Computed values

Crystal & Space group & Theory & Remark & Result & expt. \\
\hline
Ca2CdP2 & Cmc21 & r2SCAN meta-GGA & - & maximum eigenvalue of the hole effective-mass tensor 1.55 mₑ; energy separation to the next band at the valence band maximum 0.15 eV; minimum CB to CB+1 separation ΔE$_{min}$ around the CBM 0.00 eV; smallest energy separation to the next band among states near the valence band maximum 0.09 eV; averaged effective mass of the heavier carrier type (electron or hole) 0.51 mₑ & - \\
AgH3F4 & R-3 & r2SCAN+D4 & or more & maximum eigenvalue of the hole effective-mass tensor 50 mₑ & - \\
copper monoiodide & P6$_{3}$/mmc, hexagonal & r2SCAN meta-GGA & - & maximum eigenvalue of the hole effective-mass tensor 3.50 mₑ; energy separation to the next band at the valence band maximum 0.00 eV; minimum CB to CB+1 separation ΔE$_{min}$ around the CBM 1.03 eV; smallest energy separation to the next band among states near the valence band maximum 0.00 eV; r2SCAN mean in-plane electron effective mass m$_{e}$* 0.40 mₑ & CuI (γ, F-43m): hole mass = 1.4 m_e \\
GePSbZn & Cc, monoclinic & r2SCAN+rVV10 & - & maximum eigenvalue of the hole effective-mass tensor 0.39 mₑ; energy separation to the next band at the valence band maximum 0.15 eV; minimum CB to CB+1 separation ΔE$_{min}$ around the CBM 0.00 eV; smallest energy separation to the next band among states near the valence band maximum 0.10 eV; splitting between the spin-up and spin-down conduction band minima 0.00 eV; splitting between the spin-up and spin-down valence band maxima 0.00 eV & - \\
ScCr2Ga & Fm-3m & r2SCAN+rVV10 & - & maximum eigenvalue of the hole effective-mass tensor 0.81 mₑ; energy separation to the next band at the valence band maximum 0.00 eV; minimum CB to CB+1 separation ΔE$_{min}$ around the CBM 0.27 eV; smallest energy separation to the next band among states near the valence band maximum 0.00 eV & - \\
Pb4OSe3 & P21/m & r2SCAN+rVV10 & - & maximum eigenvalue of the hole effective-mass tensor 3.17 mₑ; energy separation to the next band at the valence band maximum 0.20 eV; minimum CB to CB+1 separation ΔE$_{min}$ around the CBM 0.00 eV; smallest energy separation to the next band among states near the valence band maximum 0.00 eV & - \\
cadmium indium selenide & I-42m, tetragonal & r2SCAN+rVV10 & - & maximum eigenvalue of the hole effective-mass tensor 0.83 mₑ; energy separation to the next band at the valence band maximum 0.00 eV; minimum CB to CB+1 separation ΔE$_{min}$ around the CBM 1.73 eV; smallest energy separation to the next band among states near the valence band maximum 0.00 eV; splitting between the spin-up and spin-down conduction band minima 0.00 eV; splitting between the spin-up and spin-down valence band maxima 0.00 eV & - \\
LiYCu4Te4 & P2/m & r2SCAN+rVV10 & - & maximum eigenvalue of the hole effective-mass tensor 1.51 mₑ; energy separation to the next band at the valence band maximum 0.12 eV; minimum CB to CB+1 separation ΔE$_{min}$ around the CBM 1.08 eV; smallest energy separation to the next band among states near the valence band maximum 0.05 eV; limited electron density-of-states effective mass 0.53 mₑ & - \\
BGaO$_{4}$Pb & Pnma, orthorhombic & r2SCAN meta-GGA & - & maximum eigenvalue of the hole effective-mass tensor 4.40 mₑ; energy separation to the next band at the valence band maximum 0.45 eV; minimum CB to CB+1 separation ΔE$_{min}$ around the CBM 0.20 eV; smallest energy separation to the next band among states near the valence band maximum 0.25 eV; splitting between the spin-up and spin-down conduction band minima 0.00 eV; splitting between the spin-up and spin-down valence band maxima 0.00 eV & - \\
BaMgSnSe$_{4}$ (barium magnesium tin selenide) & I-4, tetragonal & r2SCAN+rVV10 & - & maximum eigenvalue of the hole effective-mass tensor 1.85 mₑ; energy separation to the next band at the valence band maximum 0.41 eV; minimum CB to CB+1 separation ΔE$_{min}$ around the CBM 1.80 eV; smallest energy separation to the next band among states near the valence band maximum 0.32 eV; averaged effective mass of the heavier carrier type (electron or hole) 1.06 mₑ; ⟨m*⟩(heavier carrier)/⟨m*⟩(lighter carrier) 1.84 & - \\
distrontium germanide & Fm-3m, cubic & r2SCAN+rVV10 & - & maximum eigenvalue of the hole effective-mass tensor 1.52 mₑ; energy separation to the next band at the valence band maximum 0.00 eV; minimum CB to CB+1 separation ΔE$_{min}$ around the CBM 1.39 eV; smallest energy separation to the next band among states near the valence band maximum 0.00 eV; maximum electron or hole effective mass over all directions 1.52 mₑ & - \\
CrSBr & P42/mmc & r2SCAN meta-GGA & - & maximum eigenvalue of the hole effective-mass tensor 2.66 mₑ; energy separation to the next band at the valence band maximum 0.29 eV; minimum CB to CB+1 separation ΔE$_{min}$ around the CBM 0.14 eV; smallest energy separation to the next band among states near the valence band maximum 0.19 eV & - \\
SrZnInP$_{2}$ (strontium zinc indium phosphide) & R-3m, rhombohedral & r2SCAN meta-GGA & - & maximum eigenvalue of the hole effective-mass tensor 0.685 mₑ; energy separation to the next band at the valence band maximum 0.42 eV; averaged effective mass of the heavier carrier type (electron or hole) 0.28 mₑ & - \\
AsP & Cmc2$_{1}$, orthorhombic & r2SCAN meta-GGA & - & maximum eigenvalue of the hole effective-mass tensor 1.30 mₑ; energy separation to the next band at the valence band maximum 1.81 eV; minimum CB to CB+1 separation ΔE$_{min}$ around the CBM 1.26 eV; smallest energy separation to the next band among states near the valence band maximum 1.50 eV; smallest hole effective mass m$_{h}$* parallel to the layers from r2SCAN 0.28 mₑ; r²SCAN valence-band effective mass ratio in the layer plane (heaviest to lightest direction) 4.7 & - \\
NaMn$_{2}$AuP$_{2}$ (sodium manganese gold phosphide) & I4mm, tetragonal & r2SCAN+rVV10 & - & maximum eigenvalue of the hole effective-mass tensor 1.61 mₑ; energy separation to the next band at the valence band maximum 0.22 eV; minimum CB to CB+1 separation ΔE$_{min}$ around the CBM 0.35 eV; smallest energy separation to the next band among states near the valence band maximum 0.13 eV & - \\
CuAlSn$_{2}$P$_{4}$ (copper aluminum tin phosphide) & I-4, tetragonal & r2SCAN+rVV10 & - & maximum eigenvalue of the hole effective-mass tensor 0.48 mₑ; energy separation to the next band at the valence band maximum 0.00 eV; minimum CB to CB+1 separation ΔE$_{min}$ around the CBM 0.00 eV; smallest energy separation to the next band among states near the valence band maximum 0.00 eV; splitting between the spin-up and spin-down conduction band minima 0.00 eV; splitting between the spin-up and spin-down valence band maxima 0.00 eV & - \\